Calculated properties

Calculations on C_Al in Al$_3$Ti(110) (Al termination, depth 1.1 Å) (structural relaxation displaces carbon from the site) with r2SCAN+rVV10 on rescaled rev-vdW-DF2 geometries (remark: the same calculation in rev-vdW-DF2 missed its lab check on pure metals) yield a substitution energy (C taken from gaseous CH4 minus 2 H2, Al returned to solid Al) of 3.64 eV and a segregation energy (from the like site 4.0 Å deep, negative if this site is favored) of 0.16 eV.